Calculated properties

Within r2SCAN with HSE06 band edges, the strontium monosilicide/germanium (100) interface is found to have an electron injection barrier of 0.48 eV and a hole injection barrier of 0.17 eV. Within r2SCAN+rVV10, P4_2/mnm iridium oxide (100) on a R-3m PtCoO2 (01-12) substrate is found to have a work of interfacial separation of 2.04 J m-2, a smallest cross-interface atomic separation of 1.83 Å and a Φ(IrO2) − Φ(PtCoO2) of 1.32 eV. Within r2SCAN+rVV10, Cmcm zirconium monosilicide (001) on a Cmce iron disilicide (010) substrate (remark: this method failed a lab check: work of separation) is found to have a work of interfacial separation of 2.23 J m-2. Within r2SCAN+rVV10, P4/mmm CoPt(100) on Pnma GeSe(001) (remark: this method failed a lab check: work of separation) is found to have a work of interfacial separation of 1.77 J m-2. Within r²SCAN, amorphous SiO2/largely crystalline HfO2 with an oxide layer of 75% La and 25% Mg (remark: a learned potential made the glass) is found to have a gate threshold voltage shift of -0.544 V, a thickness increase of 2.555 Å and an energy per cation with respect to the bulk crystalline oxide of -0.450 eV. I4_1/amd SrCu2O2 (100) contacted by P4/mmm titanium aluminide (101) was studied in r2SCAN+rVV10 with HSE06 band edges (remark: this method failed a lab check: a barrier's change between two metals on one substrate), where its electron injection barrier equals 1.18 eV and its hole injection barrier equals 1.91 eV. Fm-3m HfO2(111) on P-3m1 HfS2(0001) was studied in r2SCAN+rVV10 with HSE06 band edges, where its E_v(HfO2) - E_v(HfS2) equals -0.23 eV and its E_c(HfO2) - E_c(HfS2) equals 3.36 eV. a P-3m1 hafnium disulfide (0001)/R-3m Ba2PCl (0001) heterostructure was studied in r2SCAN+rVV10 with HSE06 band edges, where its E_v(HfS2) - E_v(Ba2PCl) equals -0.86 eV and its E_c(HfS2) - E_c(Ba2PCl) equals -0.83 eV. Within r2SCAN+rVV10 with HSE06 band edges, an I4/mmm lanthanum oxytelluride (102)/P-3m1 SrZn2P2 (10-11) heterostructure is found to have an E_v(La2O2Te) - E_v(SrZn2P2) of -0.64 eV and an E_c(La2O2Te) - E_c(SrZn2P2) of 0.53 eV. Pnma yttrium orthoaluminate (001) on an Im-3m tungsten (110) substrate was studied in r2SCAN+rVV10 (remark: an idealized interface; this method failed its lab check), where its relaxed-ion A/C of the interface equals -0.7 m²/F and its interface contribution to EOT (relaxed ions) equals -0.2 Å. Within r2SCAN+rVV10, lithium fluoride (001) with a CuAu (101) overlayer is found to have a separation between the metal and substrate slabs of 2.94 Å. Within dielectric-dependent PBE0, amorphous Ga0.7La0.3O1.5 on 4H-SiC (remark: a learned potential made the glass) is found to have a theoretical insulator bandgap E_g of 5.065 eV.